Crystal	Space group	System	Theory	Density of states within about 0.2 eV of the Fermi energy [states/eV per atom]
Cr4ScC4	I4/m	at 6 GPa	mTASK	0.666